Computed values

Formula & Space group & Method & Remark & net magnetic moment μ [μB/atom] \\
\hline
CoOs2B2 & P4/mbm & DFT-r2SCAN & the magnetic order is undecided & 0.0 \\
BaCd$_3$Ga & #107 & r2SCAN+rVV10 & - & 0.0 \\
Mn$_6$AlGe & #12 & r2SCAN+rVV10 & - & 0.4 \\
BiSbS$_3$ & #62 & r2SCAN+rVV10 & - & 0.0 \\
ZnGa$_3$ON$_3$ & #31 & DFT-r2SCAN & - & 0.0 \\
Sr$_5$La$_5$CuNi$_4$O$_{20}$ & #1 & r2SCAN+U & the magnetic order is undecided & 0.1 \\
InGaTe$_3$ & #9 & r2SCAN+rVV10 & - & 0.0 \\
alpha-Sr$_2$V$_2$O$_7$ & #2 & DFT-r2SCAN & - & 0.0 \\